DFT results

With r²SCAN+rVV10, we obtain for C$_{9}$H$_{7}$AgBF$_{4}$N$_{7}$ (101) (P2$_{1}$/m) (outermost layer 2 F, subsurface F, B, 4 H and 4 C) a surface relaxation Δz of the outer F atoms (relative to the slab center, outward positive) of -0.34 angstrom. Calculations on Sr$_{3}$Pd$_{2}$Sb$_{4}$ (010) (C2/m) (outermost layer Sr$_{3}$Pd$_{2}$Sb$_{4}$, subsurface Sr$_{3}$Pd$_{2}$Sb$_{4}$) with r²SCAN+rVV10 yield a surface relaxation Δz of the outer Sb atoms (relative to the slab center, outward positive) of 0.08 angstrom and a surface relaxation Δz of the outer Pd atoms (relative to the slab center, outward positive) of -0.39 angstrom. Calculations on M'-thulium tantalate (010) (outermost layer 2 O, subsurface Tm) with r2SCAN yield a surface relaxation Δz of the outer O atoms (relative to the slab center, outward positive) of -0.01 angstrom. Calculations on Sr$_{3}$Cu$_{2}$Zn$_{2}$As$_{4}$ (0001) (P$\bar{3}$m1) (outermost layer Zn, subsurface As) with r2SCAN yield a surface relaxation Δz of the outer Zn atoms (relative to the slab center, outward positive) of -0.23 angstrom. Calculations on zinc-blende gallium antimonide (100) (F$\bar{4}$3m) (outermost layer a half layer of Ga, subsurface Sb) with r²SCAN+rVV10 yield a surface relaxation Δz of the outer Ga atoms (relative to the slab center, outward positive) of -1.29 angstrom. Calculations on SrLaAgSeS$_{2}$ (010) (Cmcm) (outermost layer Sr, subsurface 2 S) with r²SCAN+rVV10 yield a surface relaxation Δz of the outer Sr atoms (relative to the slab center, outward positive) of -0.48 angstrom. With r2SCAN, we obtain for a (11-1)-oriented surface of AgSiF5 (#15) (top layer Ag, then F) a surface relaxation Δz of the outer Ag atoms (relative to the slab center, outward positive) of -0.31 angstrom. Calculations on the (110) surface of Cu2ScO4 (C2/c) (ending in half a plane of Cu over ScO) with r2SCAN yield a surface relaxation Δz of the outer Cu atoms (relative to the slab center, outward positive) of -0.14 angstrom. Calculations on PtIn$_{6}$Ga$_{2}$O$_{8}$ (331) (Fm$\bar{3}$m) (outermost layer In$_{2}$O (out of In$_{3}$GaO), subsurface a half layer of O, 2 O, InGa (out of In$_{3}$GaO) and Pt) with r2SCAN yield a surface relaxation Δz of the outer In atoms (relative to the slab center, outward positive) of -0.25 angstrom and a surface relaxation Δz of the outer O atoms (relative to the slab center, outward positive) of -0.06 angstrom. With r2SCAN, we obtain for Ba$_{2}$Pd(PO$_{4}$)$_{2}$ (001) (C2/m) (outermost layer O, subsurface O and Ba) a surface relaxation Δz of the outer O atoms (relative to the slab center, outward positive) of -0.04 angstrom. With r²SCAN+rVV10, we obtain for the (10-10) surface of La2Al2I (P63/mmc) (ending in half a plane of La over Al2I) a surface relaxation Δz of the outer La atoms (relative to the slab center, outward positive) of -0.17 angstrom. Calculations on cubic lanthanum chromite (210) (outermost layer a half layer of LaO, subsurface CrO$_{2}$) with r²SCAN+U yield a surface relaxation Δz of the outer O atoms (relative to the slab center, outward positive) of -0.40 angstrom and a surface relaxation Δz of the outer La atoms (relative to the slab center, outward positive) of -0.32 angstrom.